At the rev-vdW-DF2 level, an ordered monolayer of the sulfonic acid C12H26O3S (R-SO3H → RSO3* + ½ H2, R = dodecyl) on clean Al(111) (4.15 molecules/nm², 2 per cell) (remark: this kind of calculation missed its lab check) shows a film thickness from the topmost atom of the uncoated substrate to the topmost atom of the monolayer, ignoring hydrogen of 14.6 Å.